- Fe4MnRuPt4Ni2 [P4mm]: HSE12s net magnetization 1.89 Bohr magnetons per atom
- BiGa₂MnO₈ [Cmmm], on the lattice of MnGa2SbO8: DFT (PBEsol) net magnetization 0.16 Bohr magnetons per atom
- Al₄Co₂Sc₃ [P6̄], spins alternating (0001) planes: DFT-LDA net magnetization 0.05 Bohr magnetons per atom
- TiMnFePt [Pmmm]: DFT-LDA net magnetization 0.96 Bohr magnetons per atom
- In₃Au₃Ni₃Co [P3m1]: vdW-DF-C09 net magnetization 0.07 Bohr magnetons per atom
- CoGeO₃ [Cmcm], on the lattice of MnGeO3: HSE06 hybrid DFT net magnetization 0.60 Bohr magnetons per atom
- Ir₃Mn [I4/mmm], spins up-up-down: r2SCAN meta-GGA net magnetization 0.25 Bohr magnetons per atom
- Cu₂Ni₂Co₃ [R3m]: MS-B86bl net magnetization 0.94 Bohr magnetons per atom
- MgCr5O8 [F-43m]: r2SCAN meta-GGA net magnetization 1.14 Bohr magnetons per atom
- HCoOCl [P6₃mc], spins up-down-up-down: B3LYP net magnetization 0.00 Bohr magnetons per atom
- BaLuCuFeO5 [P4mm]: rSCAN (remark: not the ground state) net magnetization 0.54 Bohr magnetons per atom
- Rh2CoAl3 [P4/mmm]: DFT (PBEsol) net magnetization 0.04 Bohr magnetons per atom
- MnCaO₂ [Pmmn], at 2 GPa: HSE06 hybrid DFT net magnetization 1.25 Bohr magnetons per atom
- Fe2N [P-31m]: WC net magnetization 0.88 Bohr magnetons per atom [experimental value: Fe2N (ζ, Pbcn): saturation moment per atom 0.033 μB]
- MnSrSO₆ [P312]: DD-RSH-CAM net magnetization 0.33 Bohr magnetons per atom
- Ni₄CuCo₃ [Cm], +3% biaxial strain in the (001) plane: r2SCAN meta-GGA net magnetization 1.07 Bohr magnetons per atom
- Bi₂FeF₈ [C2/m], +1.5% biaxial strain in the (001) plane: DFT (PBEsol) net magnetization 0.36 Bohr magnetons per atom
- RhIrFe₂Hf₄ [P4/mmm]: r2SCAN meta-GGA net magnetization 0.25 Bohr magnetons per atom
- Pt2Co5Ni3 [P3m1], at 10 GPa: r2SCAN meta-GGA net magnetization 1.18 Bohr magnetons per atom
- Rh3Cu2Ag2 [Amm2]: r2SCAN meta-GGA net magnetization 0.06 Bohr magnetons per atom
- Au₃CoZr₂ [P4mm], on the lattice of Zr2PdAu3: DFT (PBEsol) net magnetization 0.12 Bohr magnetons per atom
- NiO [I4/mmm], spins parallel: MS-PBEl net magnetization 1.00 Bohr magnetons per atom
- Hf₂VSSe₅ [Cm]: r2SCAN+D3(BJ) net magnetization 0.13 Bohr magnetons per atom
- CrSCl [P3m1]: SCAN0 net magnetization 1.00 Bohr magnetons per atom